DFT results

hydroxylated m-HfO2(-111) with 2.3 terminal and 2.3 bridging OH groups per nm², band of the rock of CH2 bonded to C and Zn (one mode per cell) at the reacting site after the step O-H* + ZnEt2 → O-ZnEt* + C2H6, cell area 1.3 nm²
functional: DFT-PBEsol
remark: not checked against measurements; the product may have lower forms
IR intensity per cell from the dynamic dipole normal to the surface: 13 km/mol

(2×1) Si(001) with H termination everywhere else, band of the rock of SiH2 bonded to two Si (one mode per cell) at the reacting site before the step Cl* + H* → HCl(g) (with both atoms from the first of two neighbouring top atoms that aren't dimerised (SiH-Cl and SiH-H); each site atom also has an outer H), cell area 2.4 nm²
functional: DFT-PBEsol
remark: not checked against measurements; less sure, as it couples to atoms that were held
IR intensity per cell from the dynamic dipole normal to the surface: 0.0 km/mol

(101) surface of α-cristobalite SiO2 with 4.9 Q³ silanols/nm², band of the bend of OH bonded to Si (mixed with the bend of CH bonded to two C and Hf; the higher in wavenumber of 2 such; one mode per cell) at the reacting site after the step O-H* + Hf(MeCp)2Me(OMe) → O-Hf(MeCp)2(OMe)* + CH4, cell area 1.6 nm²
functional: DFT-PBEsol
remark: not checked against measurements; the product may have lower forms; rough, from few k-points
infrared intensity per cell, sum of the two in-plane polarizations: 3.6 km/mol

OH-terminated α-Al2O3(0001) with 15.3 bridging OH nm⁻², band of the rock of SiH3 bonded to O (mixed with the bend of OH bonded to two Al; the higher in wavenumber of 2 such; one mode per cell) at the reacting site after the step O-H* + SiH3(NSi2H6) → O-SiH3* + disilazane, cell area 1.4 nm²
functional: DFT-PBEsol
remark: not checked against measurements; the product may have lower forms; rough, from few k-points
infrared intensity per cell, sum of the two in-plane polarizations: 370 km/mol

AlN(10-10) with all Al on-top sites singly occupied by NH2 and all N on-top sites by H, band of the antisymmetric N-H stretch of NH2 bonded to Al (one mode per cell) at the reacting site after the step N-H* + Hf(NEtMe)4 → N-Hf(NEtMe)3* + HNEtMe, cell area 0.9 nm²
functional: DFT-PBEsol
remark: not checked against measurements; the product may have lower forms; rough, from few k-points
infrared intensity per cell, sum of the two in-plane polarizations: 130 km/mol

otherwise H-covered Ge(110), band of the Ge-H stretch of GeH bonded to three Ge (2 modes per cell) at the reacting site after the step SiH2Cl2(g) → SiHCl2* + H* (at two bonded surface atoms (bare Ge and bare Ge)), 1.4 nm² cell
functional: r²SCAN+rVV10
remark: not checked against measurements; this method's intensities are noisy on Si and Ge, and weak ones by twofold or more; the product may have lower forms
IR intensity per cell from the dynamic dipole normal to the surface: 23 km/mol

β-Si3N4(0001) with surface densities of 6.0 nm⁻² for NH2 and 6.0 nm⁻² for NH, band of the N-H stretch of hydrogen-bonded NH2 bonded to two Si (the higher in wavenumber of 2 such; one mode per cell) at the reacting site before the step N-MoF5* + NH3 → N-MoF4(NH2)* + HF (earlier: MoF6 binds at N-H and loses F as HF; one surface proton had also moved), cell area 1.5 nm²
functional: DFT-PBEsol
remark: not checked against measurements
IR intensity per cell from the dynamic dipole normal to the surface: 180 km/mol

OH-functionalized 4H-SiC(0001) with one group per top-layer Si atom, band of the rock of CH3 bonded to Si (mixed with the antisymmetric Si-C stretch of CH3 bonded to Si; the 3rd highest in wavenumber of 3 such; 2 modes per cell) at the reacting site after the step O-H* + SiMe3(NMe2) → O-SiMe3* + HNMe2, cell area 1.0 nm²
functional: r²SCAN+rVV10
remark: not checked against measurements; an idealized termination; the product may have lower forms
IR intensity per cell from the dynamic dipole normal to the surface: 0.1 km/mol

hydroxylated bixbyite In2O3(111), with 3.4 bridging OH per nm², band of the bend of OH bonded to two In (one mode per cell) at the reacting site before the step O-H* + HfCl4 → O-HfCl3* + HCl, 1.8 nm² cell
functional: DFT-PBEsol
remark: not checked against measurements; rough, from few k-points
infrared intensity per cell, sum of the two in-plane polarizations: 51 km/mol

Ru(0001) (clean), band of the umbrella of CH3 bonded to N (mixed with the antisymmetric deformation of CH3 bonded to N; 2 modes per cell) at the reacting site before the step NMe2* + H* → HNMe2 (earlier: HNMe2 dissociates at a bond to H), cell area 1.0 nm²
functional: DFT-PBEsol
remark: not checked against measurements
IR intensity per cell from the dynamic dipole normal to the surface: 5.7 km/mol